DFT results

Calculations on IrO(hfac) adsorbed on the Ir(111) surface (hfac: hexafluoroacetylacetonate) with r²SCAN+rVV10//rev-vdW-DF2 (remark: the same calculation in rev-vdW-DF2 missed its lab check) yield a formation energy (against Ir(s), H2O(g), CH4(g), HF(g) and H2(g)) of 10.71 eV.
With optB88-vdW//rev-vdW-DF2, we obtain for ZnI adsorbed on Cu(111) (remark: the same calculation in rev-vdW-DF2 missed its lab check; some starts fell apart, so it may be short-lived) a formation energy (against Zn(s), HI(g) and H2(g)) of -1.62 eV.